Formula, Space group, Case, Method, "Nearest-neighbour K–B distance, charge state +1 [angstrom]"
BN, F-43m, point defect K_i, r²SCAN, 1.59